the CH3C* → CH3* + C* step on the Al-terminated (001) facet of θ-CuAl2 was studied in harmonic transition-state theory on optB88-vdW//rev-vdW-DF2 (remark: the same calculation in rev-vdW-DF2 missed its lab check on barriers), where its log10(k1/s⁻¹), forward step, T = 200 °C equals -6.6, its log10(k1/s⁻¹), forward step, T = 300 °C equals -3.1, its log10(k1/s⁻¹), forward step, T = 400 °C equals -0.6 and its base-10 logarithm of the per-site reverse rate constant in s⁻¹ at 300 °C and unit coverages equals 0.1.
The reaction O-[C4H12NSi]* + RuCp2 → O-Ru(C5H5)* + [C4H12NSi]C5H5 (RuCp2 = bis(cyclopentadienyl)ruthenium) at a full inhibitor layer of bis(dimethylamino)dimethylsilane (bound by SiMe2(NMe2)2 + H* → SiC4H12N* + C2H7N; 2.1 per nm²) on OH-terminated amorphous SiO2 (4.1 OH nm⁻²) (surface cell area 1.45 nm²) was studied in optB88-vdW//r2SCAN+rVV10 (remark: not checked against measurements; one patch of a glass that a learned potential made; the slab has a lower form), where its reaction energy from the separated reactants to the adsorbed products equals 2.67 eV and its net reaction energy with reactants and products at infinite separation equals 3.41 eV.
gaseous GeMe2(NH2)2 (name: diaminodimethylgermane) was studied in ωB97M-V//ωB97X-D3(BJ), where its cation relaxation energy (E_relaxed − E_neutral geometry) equals -0.70 eV.
One CO molecule in a-SiCN:H (21 at.% H, Si46N32C26H28) (site: bottleneck of one cell, ring atoms: 11 Si, 7 C, 4 N, center to nearest atom of undisturbed glass: 1.87 Å, closest contact: O–H 2.07 Å) was studied in rev-vdW-DF2 on r2SCAN+rVV10 geometries (remark: not checked against measurements; the glass is a bond-switching model; for the intact gas, which may also react with the glass; counted from a lower form of the glass), where its activation energy for diffusion, from the most stable site to the top of the easiest path through the glass equals 0.92 eV.